DFT results

Crystal  Space group  Case  Theory  Result
In₃As₂Sb(112̄0)  P3m1  6.6 Å film  DFT-PBEsol  ⟨d_NN⟩ 2.665 Å; slab thickness between the outermost nuclei 5.237 Å; min. internuclear distance 2.617 Å
Sn₂STe(112̄0)  R3̄m  8.5 Å film  DFT-PBEsol  ⟨d_NN⟩ 2.719 Å; slab thickness between the outermost nuclei 6.513 Å; min. internuclear distance 2.635 Å
bcc tungsten(111)  -  3.6 Å film  DFT-PBEsol  ⟨d_NN⟩ 2.489 Å; slab thickness between the outermost nuclei 2.322 Å; min. internuclear distance 2.322 Å
L12 Pd₃Fe(111)  Pm3̄m  8.8 Å film  DFT-PBEsol  ⟨d_NN⟩ 2.611 Å; slab thickness between the outermost nuclei 6.655 Å; min. internuclear distance 2.601 Å
GaAl₂Sb₂As(100)  Imm2  8.6 Å film  DFT-r2SCAN  ⟨d_NN⟩ 2.515 Å; slab thickness between the outermost nuclei 7.063 Å; min. internuclear distance 2.420 Å
TiWSi₄(010)  Amm2  8.4 Å film  DFT-PBEsol  ⟨d_NN⟩ 2.524 Å; slab thickness between the outermost nuclei 7.179 Å; min. internuclear distance 2.447 Å
TiIrO4  Cmmm  (100) surface, 9.6 Å film  DFT-PBEsol  ⟨d_NN⟩ 1.922 Å; slab thickness between the outermost nuclei 8.790 Å; min. internuclear distance 1.845 Å
monoclinic CoSb2  P21/c  (001) surface, 11.5 Å film  DFT-PBEsol  ⟨d_NN⟩ 2.457 Å; slab thickness between the outermost nuclei 9.559 Å; min. internuclear distance 2.405 Å
Cs₄PF(100)  Pmn2₁  11.4 Å film  DFT-PBEsol  ⟨d_NN⟩ 2.933 Å; slab thickness between the outermost nuclei 9.099 Å; min. internuclear distance 2.695 Å
IrSn₄(110)  Ccce  11.3 Å film  DFT-PBE  ⟨d_NN⟩ 2.710 Å; slab thickness between the outermost nuclei 10.37 Å; min. internuclear distance 2.671 Å
zinc-blende gallium arsenide(110)  F4̄3m  12.1 Å film  DFT-PBEsol  ⟨d_NN⟩ 2.451 Å; slab thickness between the outermost nuclei 10.56 Å; min. internuclear distance 2.435 Å
LiBiI₄(110)  Imma  6.3 Å film  DFT-PBE  ⟨d_NN⟩ 2.862 Å; slab thickness between the outermost nuclei 4.389 Å; min. internuclear distance 2.806 Å
PtNi₆(100)  C2/m  15.0 Å film  DFT-PBEsol  ⟨d_NN⟩ 2.434 Å; slab thickness between the outermost nuclei 14.24 Å; min. internuclear distance 2.397 Å
Ni2GeSi  Pmn21  (010) surface, 16.0 Å film  DFT-PBE  ⟨d_NN⟩ 2.327 Å; slab thickness between the outermost nuclei 15.20 Å; min. internuclear distance 2.265 Å
W₂SSe₃  C2/m  freestanding sheet, 2 layers  r²SCAN+D3(BJ)  ⟨d_NN⟩ 2.468 Å; thickness excluding van der Waals radii 9.973 Å; average interlayer spacing 6.550 Å
carbon  Fmmm  freestanding sheet, 5 layers  r²SCAN+rVV10  ⟨d_NN⟩ 1.417 Å; thickness excluding van der Waals radii 13.49 Å; average interlayer spacing 3.373 Å